Computed values

## AgCuLaY (space group F-43m)
mBEEF results
average DOS within approximately ±0.4 eV of the Fermi level: 0.731 states/eV per atom

## GaIn3N3As (space group Pm)
SCAN results
average DOS within approximately ±0.4 eV of the Fermi level: 0.082 states/eV per atom

## C2Ge3Si7 (space group P3m1), neutral interstitial oxygen (O_i), simulation box of 36 atoms
GFN1-xTB (tight binding) results
remark: doubtful: the cells may differ in a second way, such as a distortion that only some of them made, so their differences needn't come from the stated change
average DOS within approximately ±0.4 eV of the Fermi level: 0.154 states/eV per atom

## MoIr2Co (space group I4/mmm), neutral Co-on-Mo antisite, 32-atom cell
PBEsol results
average DOS within approximately ±0.4 eV of the Fermi level: 1.013 states/eV per atom
spin polarization P close to the Fermi level: -14.04 %
net μ_spin per cell: 10.63 μ_B
largest local spin magnetic moment μ_spin: 1.275 μ_B

## Cu2NiSc3 (space group Cmmm), neutral scandium-on-copper antisite defect (Sc_Cu), simulation box of 24 atoms
r²SCAN+rVV10 results
average DOS within approximately ±0.4 eV of the Fermi level: 0.733 states/eV per atom

## Ta7Nb5 (space group Cmmm), Cr substituting for Nb (site 3 of 3), 1 in 10
r2SCAN results
average DOS within approximately ±0.4 eV of the Fermi level: 1.291 states/eV per atom

## Al4Pt2TaTi (space group Pmm2), neutral platinum vacancy (V_Pt) (next to 6 Al, 2 Pt, 2 Ta and 2 Ti), simulation box of 32 atoms
vdW-DF2 results
average DOS within approximately ±0.4 eV of the Fermi level: 0.684 states/eV per atom

## CGe4Sn3 (space group R3m)
PBEsol+SOC results
average DOS within approximately ±0.4 eV of the Fermi level: 0.185 states/eV per atom

## F5Rb2Ti (space group Immm)
GAM results
average DOS within approximately ±0.4 eV of the Fermi level: 0.379 states/eV per atom
spin polarization P close to the Fermi level: 99.91 %
largest local spin magnetic moment μ_spin: 0.932 μ_B

## alpha-diniobium carbide (space group Pnma)
v2-sregTM results
average DOS within approximately ±0.4 eV of the Fermi level: 0.444 states/eV per atom

## beta-AuTi3 (space group Pm-3n), substitutional platinum on the titanium site (Pt_Ti), substituted fraction x = 1/24
PBEsol results
average DOS within approximately ±0.4 eV of the Fermi level: 1.011 states/eV per atom

## C8MoSi7 (space group I-4m2)
r²SCAN+D3(BJ)-ATM results
average DOS within approximately ±0.4 eV of the Fermi level: 0.074 states/eV per atom
spin polarization P close to the Fermi level: 52.29 %
largest local spin magnetic moment μ_spin: 1.095 μ_B

## Ru2Al3 (space group I4/mmm), As substituting for Al (next to 6 Al and 8 Ru), 3.7% As
HISS results
average DOS within approximately ±0.4 eV of the Fermi level: 0.170 states/eV per atom

## C3Nb2Zr (space group Immm), neutral interstitial nitrogen (N_i), simulation box of 30 atoms
PBEsol results
average DOS within approximately ±0.4 eV of the Fermi level: 0.311 states/eV per atom

## BLa2Pd6 (space group R-3m)
r2SCAN results
average DOS within approximately ±0.4 eV of the Fermi level: 0.300 states/eV per atom

## TiRh4Al3 (space group P4/mmm), neutral Rh vacancy, 32-atom cell
OFR2 results
average DOS within approximately ±0.4 eV of the Fermi level: 0.412 states/eV per atom

## Co2Hf5Sb (space group Fmmm), substitutional scandium on the hafnium site (Sc_Hf) (3-fold site), substituted fraction x = 1/20
HSE06 results
average DOS within approximately ±0.4 eV of the Fermi level: 0.673 states/eV per atom

## ScTa2Al4 (space group I4/mmm), Hf substituting for Ta, 1 in 8
r²SCAN-L results
average DOS within approximately ±0.4 eV of the Fermi level: 0.499 states/eV per atom

## Ba3Cu2O9Ru (space group P-3m1), neutral oxygen vacancy (V_O) (next to 1 Cu and 1 Ru), simulation box of 30 atoms
WC results
average DOS within approximately ±0.4 eV of the Fermi level: 0.462 states/eV per atom
spin polarization P close to the Fermi level: 37.62 %
net μ_spin per cell: 3.613 μ_B
largest local spin magnetic moment μ_spin: 1.177 μ_B

## V9Te7Se (space group P1)
PBEsol results
remark: doubtful: the cells may differ in a second way, such as a distortion that only some of them made, so their differences needn't come from the stated change
average DOS within approximately ±0.4 eV of the Fermi level: 0.703 states/eV per atom
formation energy referenced to the P1 phases of V9Se8 and V9Te8: 7.143 meV atom⁻¹

## CoMo (space group Pmma)
PBEsol results
average DOS within approximately ±0.4 eV of the Fermi level: 0.984 states/eV per atom

## CGe6Si5 (space group Pm), substitutional bismuth on the germanium site (Bi_Ge) (site 2 of 6), substituted fraction x = 1/12
PBEsol results
average DOS within approximately ±0.4 eV of the Fermi level: 0.138 states/eV per atom

## B2FeIr5Sc2 (space group P4/mbm)
rMS-RPBEl results
average DOS within approximately ±0.4 eV of the Fermi level: 0.338 states/eV per atom
spin polarization P close to the Fermi level: 3.40 %
largest local spin magnetic moment μ_spin: 3.238 μ_B

## Ag4Pd5Pt (space group P4/mmm), neutral platinum-on-silver antisite defect (Pt_Ag) (site 2 of 2), simulation box of 40 atoms
r2SCAN results
average DOS within approximately ±0.4 eV of the Fermi level: 0.810 states/eV per atom

## Ba2S (space group P4/nmm), P substituting for S, 1 in 8
BEEF-vdW results
average DOS within approximately ±0.4 eV of the Fermi level: 0.773 states/eV per atom

## Mo5NbTi (space group Fmm2), substitutional chromium on the molybdenum site (Cr_Mo) (site 4 of 5), 20% Cr-doped
r²SCAN+rVV10 results
average DOS within approximately ±0.4 eV of the Fermi level: 0.810 states/eV per atom

## Al8Hf3Sc (space group P3m1), substitutional silicon on the aluminum site (Si_Al) (site 3 of 4), substituted fraction x = 1/24
PBEsol results
average DOS within approximately ±0.4 eV of the Fermi level: 0.396 states/eV per atom

## MgGa3 (space group Pm-3m), neutral Ga interstitial, 32-atom cell
vdW-DF-cx results
remark: doubtful
average DOS within approximately ±0.4 eV of the Fermi level: 0.387 states/eV per atom

## SrMg2Pt (space group R3m), In substituting for Mg (site 2 of 2), 25% In
HSE06 results
average DOS within approximately ±0.4 eV of the Fermi level: 0.454 states/eV per atom

## Ir3Si (space group I4/mcm), substitutional indium on the iridium site (In_Ir) (13-fold site), substituted fraction x = 1/24
HSE06 results
average DOS within approximately ±0.4 eV of the Fermi level: 0.359 states/eV per atom

## Mo3Ge4Si2 (space group C2/m), neutral Mo vacancy (next to 5 Ge and 5 Si), 27-atom cell
rMS-RPBEl results
average DOS within approximately ±0.4 eV of the Fermi level: 0.186 states/eV per atom

## Ag2Cd2Pt (space group Cm)
r2SCAN results
average DOS within approximately ±0.4 eV of the Fermi level: 0.301 states/eV per atom
formation energy referenced to the I4/m phases of PtAg4 and PtCd4: -60.37 meV atom⁻¹